Computed values

KCaRh4As4 (Cmmm) / DFT (r2SCAN) / density 6.66 g/cm³ / energy above competing phases 54 meV/atom / cohesive energy 4.36 eV/atom / states at Fermi level 0.45 per eV per atom
Ti(SeO3)2 (P-3) / DFT (r2SCAN) / density 3.77 g/cm³ / energy above competing phases 44 meV/atom / cohesive energy 4.57 eV/atom
HgGaBSe4 (I-4) / r²SCAN+rVV10 / density 6.04 g/cm³ / cohesive energy 3.36 eV/atom
CaCu4Al (Cmmm) / DFT (r2SCAN) / density 5.78 g/cm³ / energy above competing phases 0 meV/atom / cohesive energy 3.75 eV/atom / states at Fermi level 0.46 per eV per atom
Ba4BiAsO (I4mm) / r²SCAN+rVV10 / density 5.74 g/cm³ / energy above competing phases -5 meV/atom / cohesive energy 4.25 eV/atom
K2ZnO2 (I4/mmm) / DFT (r2SCAN) / density 2.92 g/cm³ / energy above competing phases 33 meV/atom / cohesive energy 3.22 eV/atom [experiment: K2ZnO2 (Ibam): density 3.36 g/cm³ (single crystal, directly measured, not X-ray)]
TlFeSe2 (Fdd2) / r²SCAN+rVV10 / density 6.31 g/cm³ / energy above competing phases 70 meV/atom / cohesive energy 3.56 eV/atom
CsMg4Ga2Ge2 (P4/mmm) / DFT (r2SCAN) / density 4.09 g/cm³ / cohesive energy 2.45 eV/atom / states at Fermi level 0.393 per eV per atom
BaV2O6 (barium metavanadate) (C2/m) / r²SCAN+rVV10 / density 4.61 g/cm³ / cohesive energy 6.05 eV/atom
LiAgCl2 (P4/mmm) / r²SCAN+rVV10 / density 3.95 g/cm³ / energy above competing phases 44 meV/atom / cohesive energy 3.21 eV/atom
YbCuAs (P63/mmc) / DFT (r2SCAN) / density 9.06 g/cm³ / energy above competing phases -17 meV/atom / cohesive energy 3.89 eV/atom
vacancy-ordered double perovskite rubidium hexaiodoplatinate(IV) / r²SCAN+rVV10 / density 5.36 g/cm³ / energy above competing phases -56 meV/atom / cohesive energy 2.74 eV/atom
Hg2Zn2(SO4)3 (C2), no spin / r²SCAN+rVV10 / density 5.53 g/cm³ / cohesive energy 3.94 eV/atom
RhCdZn (P4/mmm) / DFT (r2SCAN) / density 8.35 g/cm³ / energy above competing phases 81 meV/atom / cohesive energy 2.91 eV/atom / states at Fermi level 0.28 per eV per atom
YMg2InTe4 (R3m) / r²SCAN+rVV10 / density 4.67 g/cm³ / cohesive energy 3.62 eV/atom
LiNb2ReIn2 (P4/mmm) / DFT (PBEsol) / density 9.59 g/cm³ / states at Fermi level 0.36 per eV per atom
Cs2Pb2Si4O11 (C2/m) / DFT (r2SCAN) / density 4.67 g/cm³ / energy above competing phases 20 meV/atom / cohesive energy 5.53 eV/atom
RaBe2O3 (P-62m) / DFT (r2SCAN) / density 5.63 g/cm³ / cohesive energy 5.80 eV/atom
TaSbO4 (C2/c) / r²SCAN+D4 / density 7.51 g/cm³ / energy above competing phases 7 meV/atom [experiment: TaSbO4 (stibiotantalite, Pna21): density 7.53 g/cm³ (calculated from X-ray cell)]
KCaSb (P4/nmm) / r²SCAN+rVV10 / density 2.90 g/cm³ / energy above competing phases 12 meV/atom / cohesive energy 2.95 eV/atom
KCa4As3 (P4/mmm) / r²SCAN+rVV10 / density 2.60 g/cm³ / cohesive energy 3.43 eV/atom
KBH4 (potassium tetrahydridoborate) (F-43m) / DFT (PBEsol) / density 1.11 g/cm³ [experiment: density 1.178 g/cm³ (cubic)]
K2Ag6S7 (P3) / DFT (r2SCAN) / density 3.89 g/cm³ / energy above competing phases 101 meV/atom / cohesive energy 2.96 eV/atom
Na2AgRe3O12 (C2/c) / r²SCAN+rVV10 / density 6.25 g/cm³ / energy above competing phases 0 meV/atom / cohesive energy 5.34 eV/atom